Simulation summary

r2SCAN+D3(BJ) predicts that BrGaI₂ (P1̄, No. 2) (at 4 GPa) has an atomic volume of 31.0 Å3/atom.
PBEsol gives C₄Mo₂TaW (P3m1, No. 156) (at 1.5 GPa) an atomic volume of 10.4 Å3/atom.